First-principles data

Crystal	Space group	Case	Method	Remark	Result
Po1 Zr1	P6₃/mmc, no. 194	+1.5% axial strain in the [1-100] direction	HSE	-	softest optical mode frequency at q = 0 (negative if unstable) 95.08 cm-1
Al4 Co2 Ir1 Ni1	R-3m, no. 166	-	r²SCAN	-	net magnetic moment μ 0.22 Bohr magnetons per atom
Au1 Sb1 Sn1	P-43m, no. 215	-	LDA	doubtful	density of electronic states g(E) within roughly 0.4 eV on either side of the Fermi level 0.352 states/eV per atom
ScHf2Fe9	R-3m	-	vdW-DF2	-	net magnetic moment μ 0.94 Bohr magnetons per atom